First-principles data

[PET-OMat-S (machine-learned potential)] SmCuGe [Cmcm, No. 63]: polycrystalline shear modulus in the Voigt-Reuss-Hill approximation = 48.44 GPa, E_Hill = 121.8 GPa, Γ-point frequency of the computational cell's topmost phonon branch = 226.6 cm⁻¹, Poisson's ratio (Voigt–Reuss–Hill average) = 0.257, longitudinal sound velocity vl (polycrystalline) = 4.344 km s⁻¹, aggregate shear-wave velocity VS = 2.485 km s⁻¹
[GFN1-xTB (tight binding)] CuPt-ordered In2PAs [R3m]: polycrystalline shear modulus in the Voigt-Reuss-Hill approximation = 19.43 GPa, E_Hill = 52.63 GPa, energy per atom referenced to the P3m1 structure = -6.38 meV/atom, Poisson's ratio (Voigt–Reuss–Hill average) = 0.354, Vickers hardness (empirical model) = 2.934 GPa, longitudinal sound velocity vl (polycrystalline) = 4.103 km s⁻¹
[PET-OMat-S (machine-learned potential)] W5Ag3 [C2/m]: polycrystalline shear modulus in the Voigt-Reuss-Hill approximation = 40.53 GPa, E_Hill = 114.1 GPa, Poisson's ratio (Voigt–Reuss–Hill average) = 0.407, longitudinal sound velocity vl (polycrystalline) = 4.081 km s⁻¹, aggregate shear-wave velocity VS = 1.614 km s⁻¹, ΘD (elastic) = 213.5 K
[SevenNet-l3i5 (machine-learned potential)] Y2Ru2Ga3 [C2/m, No. 12]: polycrystalline shear modulus in the Voigt-Reuss-Hill approximation = 26.33 GPa, E_Hill = 72.59 GPa, Poisson's ratio (Voigt–Reuss–Hill average) = 0.379, longitudinal sound velocity vl (polycrystalline) = 4.284 km s⁻¹, aggregate shear-wave velocity VS = 1.893 km s⁻¹, ΘD (elastic) = 238.3 K
[MACE-MPA-0 (machine-learned potential)] Ca2Ir3Si [R-3m, No. 166]: polycrystalline shear modulus in the Voigt-Reuss-Hill approximation = 53.89 GPa, E_Hill = 144.2 GPa, second-order elastic constant C11 = 227.4 GPa, second-order elastic constant C12 = 107.2 GPa, second-order elastic constant C13 = 103.0 GPa, second-order elastic constant C33 = 252.3 GPa
[PET-OMat-S (machine-learned potential)] Nb2TaAl [P4/mmm, No. 123]: polycrystalline shear modulus in the Voigt-Reuss-Hill approximation = 60.47 GPa, E_Hill = 161.1 GPa, second-order elastic constant C11 = 217.5 GPa, second-order elastic constant C12 = 149.2 GPa, second-order elastic constant C13 = 114.1 GPa, second-order elastic constant C33 = 248.4 GPa
[SevenNet-l3i5 (machine-learned potential)] Pt2PdFe3 [P3m1, No. 156]: polycrystalline shear modulus in the Voigt-Reuss-Hill approximation = 43.66 GPa, E_Hill = 117.5 GPa, second-order elastic constant C11 = 239.4 GPa, second-order elastic constant C12 = 87.20 GPa, second-order elastic constant C13 = 65.50 GPa, second-order elastic constant C33 = 231.9 GPa
[BEEF-vdW] RhSBr [P3m1, No. 156]: polycrystalline shear modulus in the Voigt-Reuss-Hill approximation = 13.51 GPa, E_Hill = 34.73 GPa, second-order elastic constant C11 = 104.6 GPa, second-order elastic constant C12 = 25.93 GPa, second-order elastic constant C13 = 9.83 GPa
[PET-OMat-S (machine-learned potential)] MgZnSi [P63/mmc, No. 194]: polycrystalline shear modulus in the Voigt-Reuss-Hill approximation = 34.85 GPa, E_Hill = 88.13 GPa, second-order elastic constant C11 = 157.7 GPa, second-order elastic constant C12 = 77.85 GPa, second-order elastic constant C13 = 13.46 GPa, second-order elastic constant C33 = 87.22 GPa
[vdW-DF2] ZrNAt [Pmmn]: polycrystalline shear modulus in the Voigt-Reuss-Hill approximation = 20.40 GPa, E_Hill = 50.80 GPa, Poisson's ratio (Voigt–Reuss–Hill average) = 0.245
[MACE-MPA-0 (machine-learned potential)] In4PAsSb2 [Amm2, No. 38], under 1 GPa: polycrystalline shear modulus in the Voigt-Reuss-Hill approximation = 18.12 GPa, E_Hill = 48.60 GPa, Poisson's ratio (Voigt–Reuss–Hill average) = 0.341, longitudinal sound velocity vl (polycrystalline) = 3.748 km s⁻¹, aggregate shear-wave velocity VS = 1.841 km s⁻¹, ΘD (elastic) = 195.1 K
[DFT (PBEsol)] ScFe2CoC [P4/mmm, No. 123] (remark: doubtful: the cell is unstable against strain in DFT): polycrystalline shear modulus in the Voigt-Reuss-Hill approximation = 131.1 GPa, E_Hill = 324.8 GPa, second-order elastic constant C11 = 475.2 GPa, second-order elastic constant C12 = 112.8 GPa, second-order elastic constant C13 = 89.78 GPa, second-order elastic constant C33 = 351.9 GPa
[PET-OMat-S (machine-learned potential)] Pd2SbTe3 [P-3m1, No. 164]: polycrystalline shear modulus in the Voigt-Reuss-Hill approximation = 22.47 GPa, E_Hill = 59.11 GPa, second-order elastic constant C11 = 89.21 GPa, second-order elastic constant C12 = 39.66 GPa, second-order elastic constant C13 = 39.63 GPa, second-order elastic constant C33 = 68.42 GPa
[SevenNet-0 (machine-learned potential)] Hf3Nb3Ge2Si [P-62m]: polycrystalline shear modulus in the Voigt-Reuss-Hill approximation = 40.71 GPa, E_Hill = 112.4 GPa, second-order elastic constant C11 = 219.3 GPa, second-order elastic constant C12 = 136.5 GPa, second-order elastic constant C13 = 126.1 GPa, second-order elastic constant C33 = 202.5 GPa
[SevenNet-l3i5 (machine-learned potential)] Y2PtZn [P4/mmm, No. 123]: polycrystalline shear modulus in the Voigt-Reuss-Hill approximation = 22.27 GPa, E_Hill = 61.31 GPa, second-order elastic constant C11 = 115.0 GPa, second-order elastic constant C12 = 71.42 GPa, second-order elastic constant C13 = 68.42 GPa, second-order elastic constant C33 = 100.2 GPa
[MACE-MPA-0 (machine-learned potential)] Y3SbO6 [R-3, No. 148]: polycrystalline shear modulus in the Voigt-Reuss-Hill approximation = 48.96 GPa, E_Hill = 129.8 GPa, second-order elastic constant C11 = 198.0 GPa, second-order elastic constant C12 = 85.67 GPa, second-order elastic constant C13 = 96.60 GPa, second-order elastic constant C33 = 166.4 GPa
[PET-OMAD-S (machine-learned potential)] Zr6GaSi [P-6m2, No. 187]: polycrystalline shear modulus in the Voigt-Reuss-Hill approximation = 24.69 GPa, E_Hill = 68.83 GPa, second-order elastic constant C11 = 134.4 GPa, second-order elastic constant C12 = 119.2 GPa, second-order elastic constant C13 = 69.71 GPa, second-order elastic constant C33 = 184.5 GPa
[PET-MAD-S 1.6 (machine-learned potential)] IrCuMgGa [I-4m2]: polycrystalline shear modulus in the Voigt-Reuss-Hill approximation = 49.91 GPa, E_Hill = 134.0 GPa, second-order elastic constant C11 = 190.9 GPa, second-order elastic constant C12 = 100.7 GPa, second-order elastic constant C13 = 132.4 GPa, second-order elastic constant C33 = 163.0 GPa
[PET-OMat-S (machine-learned potential)] FeCuSb2O6 [R3]: polycrystalline shear modulus in the Voigt-Reuss-Hill approximation = 40.42 GPa, E_Hill = 98.84 GPa, second-order elastic constant C11 = 190.3 GPa, second-order elastic constant C12 = 75.95 GPa, second-order elastic constant C13 = 18.16 GPa, second-order elastic constant C33 = 54.10 GPa
[PET-OMat-S (machine-learned potential)] Ti2IrRhCo2Al2 [P-4m2, No. 115]: polycrystalline shear modulus in the Voigt-Reuss-Hill approximation = 73.90 GPa, E_Hill = 195.9 GPa, second-order elastic constant C11 = 307.2 GPa, second-order elastic constant C12 = 95.81 GPa, second-order elastic constant C13 = 157.6 GPa, second-order elastic constant C33 = 247.5 GPa
[rVV10] Sb (antimony) [C2/m, No. 12]: polycrystalline shear modulus in the Voigt-Reuss-Hill approximation = 18.65 GPa, E_Hill = 47.33 GPa; vs experiment: Sb (R-3m): shear modulus = 19 GPa, Young's modulus = 79 GPa
[EAM (force field)] MgPd4Pt4 [I4/mmm, No. 139]: polycrystalline shear modulus in the Voigt-Reuss-Hill approximation = 53.31 GPa, E_Hill = 148.2 GPa, second-order elastic constant C11 = 304.7 GPa, second-order elastic constant C12 = 165.1 GPa, second-order elastic constant C13 = 204.6 GPa, second-order elastic constant C33 = 268.8 GPa
[PET-OMat-S (machine-learned potential)] Sr2MgGeN [P21/m]: polycrystalline shear modulus in the Voigt-Reuss-Hill approximation = 21.00 GPa, E_Hill = 52.95 GPa, Poisson's ratio (Voigt–Reuss–Hill average) = 0.261, longitudinal sound velocity vl (polycrystalline) = 4.088 km s⁻¹, aggregate shear-wave velocity VS = 2.325 km s⁻¹, ΘD (elastic) = 265.0 K
[MACE-MPA-0 (machine-learned potential)] CdZn2Se3 [P3m1, No. 156]: polycrystalline shear modulus in the Voigt-Reuss-Hill approximation = 19.16 GPa, E_Hill = 50.93 GPa, second-order elastic constant C11 = 79.95 GPa, second-order elastic constant C12 = 35.08 GPa, second-order elastic constant C13 = 30.41 GPa, second-order elastic constant C33 = 94.66 GPa